Calculated properties

ScTiNi (space group P$\bar{6}$2m, #189) by DFT-r2SCAN (remark: doubtful: it includes the strain energy of another functional's geometry) => formation enthalpy -0.33 eV atom⁻¹
Mg2InSbN4 (space group Pmn21), Au substituting for Mg, 1 in 8 by DFT-r2SCAN => calculated largest energy gap near the Fermi level 0.396 eV, calculated electronic gap between occupied and empty levels 0.319 eV